Computed values

beta-Ga2O3 (C2/m, No. 12), Sn-vacancy pair (SnGa–VGa), charge -2, on the Ga site with 4 O at 1.84 to 1.87 Å, atom: Sn with 6 O at 2.01 to 2.06 Å, part of the defect
functional: r²SCAN
net Bader charge on Sn in the ground state: 2.53 e

H2* → 2 H* on O-precovered Rh(111) (9.9 O/nm²), supercell area of 1.01 nm²
functional: optB88-vdW//rev-vdW-DF2
remark: the same calculation in rev-vdW-DF2 missed its lab check on clean surfaces' barriers; the layer rearranges into a higher form than its reference, and a lower one may exist; the search may have missed a lower arrangement of the layer; getting through the layer probably has a higher barrier; it binds differently on the clean surface
ΔE_TS relative to the clean surface (gas-phase reference for both): 0.83 eV

reaction Ru(EtCp)(dmpd)* + O* → Ru(dmpd)* + cyclo[C(CH2CH3)(O)CHCHCHCH]* on Ru(0001) precovered with 5.0 O per nm², 1.59 nm² cell, dmpd: 2,4-dimethylpentadienyl
functional: optB88-vdW//rev-vdW-DF2
remark: the same calculation in rev-vdW-DF2 missed its lab check on clean surfaces' barriers; a lower path, on which other bonds change too, may exist; DFT didn't follow the whole path
ΔE‡ from the separately adsorbed reactants: 1.89 eV

2H-AlN, O-vacancy pair (ON–VAl), charge +1, spin 3/2, about Cs symmetry, nucleus: Al with 4 N at 1.87 to 1.88 Å, 1.88 Å from the atom with the most spin, mean of 2 alike, the lower in isotropic coupling's size of 2 such
functional: PBEsol on HSE06 geometries
remark: a state with opposed spins is lower; the ground state is unsure; the isotropic part lacks core polarization
²⁷Al Fermi contact coupling A_iso: -8.20 MHz
axial part b of the aluminum-27 hyperfine interaction (A∥ = A_iso + 2b): 0.35 MHz

polar orthorhombic (Pca21) HfO2 with La on 12.5% of the cation sites and Ta on 12.5% of the cation sites, stress-free, one quasi-random Hf24La4Ta4O64 cell, uniform polarization reversal with the polar and spacer layers swapping roles
functional: r²SCAN+rVV10
remark: this method missed its lab check; the polar phase is strongly distorted; real films switch at far lower fields
E_c,int from the path's maximum slope, forward direction: 5.9 MV/cm
intrinsic E_c from the steepest slope of the path (backward): 7.8 MV/cm

hexagonal La2O3, H-O pair (H_i–O_i), lowest formation energy configuration for each q
functional: HSE06
remark: the same atoms are lower as another defect; the pair may not be bound; the supercell may bias an open shell's anisotropy; not checked against measurements
dE_f/dε_∥ ((001) biaxial strain, tension positive, charge state +2, E_F = E_VBM): -156 meV/%
strain derivative of the defect formation energy for uniaxial stress along [100] (tensile strain positive), charge state +2, E_F at the VBM, minimum over defect orientations: -44 meV/%
max. dE_f/dε over orientations (uniaxial stress ∥ [100], tensile ε > 0, q = +2, E_F = E_VBM): -8 meV/%

rock-salt MgO, Cr in an interstitial position (Cr_i)
functional: HSE06
remark: a lower state may be missing; the guest may have taken a host atom's site; this method missed its lab check
q_max (stable charge states): 3 e

Si-I, Zn-C pair (Zn_Si–C_i), charge -1, spin 1/2, about C2v symmetry, nucleus: Si with 4 Si at 2.37 to 2.46 Å, 3.84 Å from the atom with the most spin, mean of 2 alike
functional: PBEsol on HSE06 geometries
remark: a lower, rearranged state exists; the isotropic part lacks core polarization
isotropic hyperfine constant a(²⁹Si): 4.98 MHz
anisotropic ²⁹Si hyperfine constant b (A∥ = a + 2b): 0.02 MHz

CH3C(CH2)2NH2* → CH3C(CH)(CH2)NH2* + H* on the Mo/N-terminated β-Mo2N(001) surface
functional: harmonic transition-state theory on r²SCAN+rVV10//rev-vdW-DF2
remark: the same calculation in rev-vdW-DF2 missed its lab check on barriers
base-10 logarithm of the forward reaction rate constant in s⁻¹ at 200 °C: 6.8
base-10 logarithm of the forward reaction rate constant in s⁻¹ at 300 °C: 7.9
base-10 logarithm of the forward reaction rate constant in s⁻¹ at 400 °C: 8.6
300 °C reverse rate constant per site at unit coverages, log10(k/s⁻¹): 7.0

amorphous Al2O3 capped with amorphous HfO2, interstitial H (charge -1; 0.1 Å into the amorphous HfO2 from the interface; nearest its centre are H at 0.0 Å, Hf at 1.9 Å and Hf at 1.9 Å) in a stack
functional: PBEsol on HSE06 geometries
remark: atoms' shifts narrowly missed their lab check; one small model of the interface; includes a wider rearrangement of the stack
defect-induced Al 2p core-level binding energy shift (initial-state approximation, mean of 2 atoms at 3.2 Å from the defect centre, higher-valued of 2 groups there): -0.07 eV
initial-state O 1s binding energy shift due to the defect, for a single atom 3.3 Å from the defect centre: -0.01 eV
initial-state O 1s binding energy shift due to the defect, for a single atom 3.6 Å from the defect centre: -0.12 eV

gas-phase reaction e + SnFCl3 → SnFCl2 + Cl⁺ + 2e
functional: r²SCAN-D4//ωB97X-D3(BJ)
remark: not checked against measurements
thermodynamic threshold (T = 0 K): 16.51 eV

zinc-blende ZnSe, H-H pair (H_i–H_i), lowest formation energy configuration for each q
functional: r²SCAN
remark: the pair may not be bound; not checked against measurements
minimum principal component of the elastic dipole tensor, charge state +2, Fermi level at the valence band maximum (positive for expansion): 11.4 eV
elastic dipole P_mid (intermediate eigenvalue, positive for outward expansion of the crystal), charge +2, E_F = VBM: 13.0 eV
largest principal value of the elastic dipole tensor in charge state +2 with the Fermi level at the VBM (positive for lattice expansion): 15.4 eV

HfO2 with an interfacial layer of SiO2 on Si0.75Ge0.25(001) strained to match silicon, O atom (bonded to 4 Hf at 2.11 to 2.32 Å; 1.9 Å into the amorphous HfO2 from the SiO2/HfO2 interface nearest the channel's upper face) in a stack
functional: r²SCAN ΔSCF on HSE06 geometries
remark: atoms' shifts narrowly missed their lab check; one small model of the interface; the alloy is an ordered stand-in; a final state kept from drawing electrons into an empty level; includes this model's interface dipole
O 1s binding energy shift with respect to the average peak position within the amorphous SiO2 on the upper surface of the channel: -1.22 eV

zinc-blende InP, C-H pair (C_P–H_i), charge 0, C3v symmetry, local vibrational mode: the highest of 4, mainly a stretch of C-H
functional: r²SCAN
1D anharmonic fundamental frequency along this mode: 2703 1/cm
anharmonic first-overtone frequency: 5274 1/cm
anharmonic fundamental frequency with H replaced by D: 2006 1/cm
anharmonic isotopic frequency ratio ν_H/ν_D: 1.347
relative frequency shift due to anharmonicity Δν_anh/ν_harm: -4.9 %

gas-phase DEA pathway from P(SiH3)2 to the fragment anion SiH3⁻ and its neutral counterpart P(SiH3)
functional: ωB97M-V//ωB97X-D3(BJ)
remark: not checked against measurements
thermodynamic threshold (T = 0 K): 1.51 eV

amorphous Si3N4 with 4.3 NH2 and 4.3 NH per nm², carrying the product of Ru(tmm)(CO)3 → Ru(tmm)(CO)2* + CO, reaction Ru(tmm)(CO)2* + H2 → Ru(tmm)(CO)(H2)* + CO, 10 Pa gas pressure, 1.16 nm² cell
functional: transition-state theory on rev-vdW-DF2//r²SCAN+rVV10
remark: not checked against measurements; a lower path may exist; its edge-sharing tetrahedra may be unusually reactive; one patch of a glass that a learned potential made; the slab has a lower form; with estimated vibrations
log10 of the surface reaction rate constant relative to the adsorbed state, k in s⁻¹, T = 250 °C: -5.9

YAg (Pm-3m, No. 221), at the r2SCAN equilibrium geometry
functional: PBEsol + Boltzmann transport with a constant mean free path
remark: the same calculation in r2SCAN missed its lab check
apparent charge-carrier density from the modulus of the mean Hall constant at 295 K: 4.33 ×10²² cm⁻³
μ_H(295 K) per nm of mean free path: 1.12 cm²/Vs

α-quartz SiO2, B-Cu pair (B_Si–Cu_i), charge +1, spin 1/2, about C1 symmetry, nucleus: O with 2 Si at 1.65 to 1.66 Å, 2.44 Å from the atom with the most spin
functional: r²SCAN on HSE06 geometries
remark: in a test radical the isotropic part was over 25% off the all-electron value
isotropic part of the ¹⁷O hyperfine tensor: -25.9 MHz
anisotropic ¹⁷O hyperfine coupling constant b (A∥ = a + 2b): -8.00 MHz

Sb in place of one Al atom 2.2 Å below the Al/Ir-terminated IrAl(110) surface
functional: rev-vdW-DF2
h_Sb above the clean-surface top atomic plane: -2.12 Å
off-center displacement of Sb: 0.12 Å
r(Sb–nearest Ir): 2.56 Å
r(Sb–nearest Al): 3.04 Å
Sb Bader charge: 0.90 e
maximum displacement of the host atoms: 0.23 Å

adsorbate-free Co(0001) surface, ordered monolayer of the carboxylic acid C3H6O2 (R-COOH → RCOO* + ½ H2, R = ethyl), coverage 5.44 molecules nm⁻², 2 per surface cell
functional: BEEF-vdW on rev-vdW-DF2 geometries
remark: not checked against measurements; uncertain by about 0.2 μB
ΔM_spin of the FM slab upon adsorption: 0.0 μB per molecule

GaN (P63mc) with S on 2.08% of the N sites (9.2×10²⁰ cm⁻³), periodic array of neutral dopants, at the undoped r2SCAN lattice, no spin-orbit coupling
functional: LAK on r²SCAN geometries
remark: not checked against measurements
penetration of the Fermi level into the conduction band of the impurity-free host with as many electrons in a uniform positive background: 1.137 eV

amorphous Ga-Zn-O with Ga:Zn = 1:2, Zn atom (bonded to 4 O and 1 H; to 4 O without the defect; 1.70 Å from the defect) at interstitial H (charge -1; as H on metal; nearest metals Zn at 1.6 Å, Zn at 1.7 Å, Zn at 2.9 Å, Ga at 3.0 Å and Zn at 3.2 Å)
functional: HSE06 on r²SCAN geometries
remark: such values missed their lab check; a learned potential made the glass; usually not the lowest form at this charge
C_Q(⁶⁷Zn): 15.9 MHz

amorphous phase of InGaZnO4 (3 K/ps quench), In atom (bonded to 5 O; to 6 O without the defect; 2.58 Å from the defect) at an O vacancy holding one H (charge +1; as H on metal; the missing O was bonded to 2 In, 1 Ga and 1 Zn; nearest metals Ga at 1.6 Å, Zn at 2.0 Å, In at 2.2 Å, In at 2.6 Å and Zn at 3.3 Å)
functional: LAK on r²SCAN geometries
remark: such values missed their lab check, which had only other elements; a learned potential made the glass
¹¹⁵In C_Q: -260 MHz

organosilicate glass (SiCOH) with 25% of its bridges as Si-CH2-Si (Si32C16O48H32 model), one CO2 molecule, site of lowest insertion energy in one supercell, nearest atom of the unperturbed glass 2.7 Å from its center, tightest contact O–H 2.53 Å
functional: PBE0-D3(BJ) on r²SCAN+rVV10 geometries
remark: not checked against measurements; the glass is a bond-switching model
solution energy E_sol (gas-phase reference, negative = bound): -0.40 eV

the reactant complex of the gas-phase abstraction MoHCp(CO)3 + OH → MoCp(CO)3 + H2O, doublet
functional: r²SCAN-D4//ωB97X-D3(BJ)
remark: not checked against measurements
ΔH(298 K) relative to separated reactants: -63.1 kJ/mol

the gas-phase dissociative electron attachment e⁻ + AlH3(OH2) → AlH2(OH2)⁻ (as loosely held pieces) + H
functional: r²SCAN-D4//ωB97X-D3(BJ)
remark: not checked against measurements
thermodynamic threshold (T = 0 K): 2.78 eV

N on O's site in amorphous In-Zn oxide (In:Zn = 1:3), at an O site originally bonded to Zn at 2.02 Å, In at 2.11 Å, In at 2.11 Å, In at 2.45 Å
functional: DD-PBE0
remark: a learned potential made the glass; not checked against measurements, and a related check on crystals missed; a single hole may be bound too weakly; one site in one model
effective U of the defect: 0.24 eV

Ni-doped polar orthorhombic ZrO2 (Pca2₁) with Ni on 9.38% of cation sites and charge-compensating vacancies on 4.69% of O sites, 0 GPa, Zr29Ni3O61 quasirandom supercell, single configuration
functional: r²SCAN+rVV10
volume per cation: 33.59 Å³
avg. polar displacement of anions vs. ideal fluorite lattice sites: 0.214 Å
net spin magnetization per simulation cell (FM initial moments): 6 Bohr magnetons

SiH2* dissociation to SiH* + H* at the (111) surface of copper
functional: RPBE//rev-vdW-DF2
activation energy from the adsorbed reactant: 0.25 eV

Ta(CH3)(ads) + H(ads) → Ta(ads) + CH4(ads) on Al-terminated Al3Ta(110)
functional: optB88-vdW//rev-vdW-DF2
remark: this method puts whole depositions too far uphill
energy of reaction with all species adsorbed separately: -0.06 eV

gaseous TaCl(OH)⁺, cation of: chloro(hydroxo)tantalum
functional: ωB97M-V//ωB97X-D3(BJ)
ground state multiplicity M: 3

fcc Rh(111) / 4 atomic planes of CsCl-type NiAl(110) / fcc Rh(111) junction, listed from the bottom up, matched at 13:7:13 surface cells, strained by up to 1%, close-packed rows parallel, the two leads twinned
functional: LAK + Landauer transport
remark: the same calculation in r2SCAN missed its lab check on sharp joins of pure metals; an idealized interface
specific resistance: 1.09 fΩ m²
⟨R⟩, average electron reflection probability: 70.8 %
Landauer conductance per unit area: 0.6515 ×10¹⁵ S/m²